First-principles data

Formula & Space group & Case & Method & Remark & Result \\
\hline
K2MnCl4Br2(101) & I4/mmm, #139 & 17.0 Å film & PBEsol+DMFT & - & largest lasting moment of a d shell in the paramagnet 3.301 μB; largest instantaneous moment of a d shell 3.508 μB \\
AlB2-type TiB2 & P6/mmm & Al substituting for Ti, 1 in 8 & LDA & - & density of states within about 0.4 eV of the Fermi level 0.140 states/eV per atom \\
In3Ga3AlSb7 & Cm & neutral In-on-Ga antisite (site 2 of 3), 42-atom cell & r²SCAN & - & calculated gap between filled and empty levels 0.000 eV \\
Au3In2Bi2 & C2/m & (001) surface, 11.5 Å film & PBEsol & - & work function 3.86 eV \\
TaPt4(001) & I4/m, #87 & 11.7 Å film & r²SCAN & - & density of states within about 0.2 eV of the Fermi level 0.677 states/eV per atom \\
BeHg2Te3(100) & Cmc21, #36 & 19.6 Å film & r2SCAN+rVV10 & doubtful: it includes the strain energy of another functional's geometry & surface energy 0.25 J/m² \\
NaLiTeF6 & P312, #149 & - & LDA & - & volume 12.4 Å³ per atom \\
MoW2O8 & Amm2 & N substituting for O (site 2 of 6), 6.25% N & r²SCAN & - & density of states within about 0.4 eV of the Fermi level 0.189 states/eV per atom \\